First-principles data

[r²SCAN] an O vacancy near the interface of Al2O3 on In0.5Ga0.5As(110), 0.8 Å into the amorphous Al2O3 from interface 2, the lower (110) face of In0.5Ga0.5As against Al2O3, at a site bonded to 2 Al + 1 Ga (remark: one site in one model; shallow levels aren't counted; includes a wider rearrangement of the stack): stable charge state for EF from EV to EC in In₀.₅Ga₀.₅As = 0.00 e